DFT results

crystal & system & functional & result \\
\hline
aqueous [La(C5H7O2)(H2O)7]²⁺ & tricapped trigonal prismatic, singlet, ligand bound by 2 carbonyl O; ligand, in any protonation state: acetylacetonate & ωB97M-V/SMD//B3LYP-D4 with no outer waters & intrinsic atomic orbital (IAO) charge of the La atom 1.67 e; intrinsic atomic orbital charge on the acetylacetonate ligand -0.55 e; mean IAO charge of the aqua ligands 0.13 e; IAO charge on the most positive H 0.424 e \\
water-solvated [LaF$_3$(H$_2$O)$_5$] complex & distorted dodecahedral, singlet & ωB97M-V/SMD//B3LYP-D4 with no outer waters & intrinsic atomic orbital (IAO) charge of the La atom 1.69 e; average intrinsic atomic orbital (IAO) charge per F ligand -0.70 e; mean IAO charge of the aqua ligands 0.08 e; IAO charge on the most positive H 0.425 e \\
[LaF(H$_2$O)$_8$]²⁺ dissolved in water & capped square antiprismatic, singlet & ωB97M-V/SMD//B3LYP-D4 with no outer waters & intrinsic atomic orbital (IAO) charge of the La atom 1.72 e; IAO partial charge on coordinated F -0.69 e; mean IAO charge of the aqua ligands 0.12 e; IAO charge on the most positive H 0.426 e \\
[La(HO$_2$)(OH)(H$_2$O)$_6$]⁺ in aqueous solution & distorted capped square antiprismatic, singlet, ligand bound by 1 O and 1 OH, protonated at coordinated O; ligand, in any protonation state: peroxide & ωB97M-V/SMD//B3LYP-D4 with no outer waters & intrinsic atomic orbital (IAO) charge of the La atom 1.66 e; Σq_IAO over the HO$_2$ ligand -0.62 e; mean IAO charge of the aqua ligands 0.10 e; net charge of the coordinated OH group in the intrinsic atomic orbital basis -0.62 e; IAO charge on the most positive H 0.426 e \\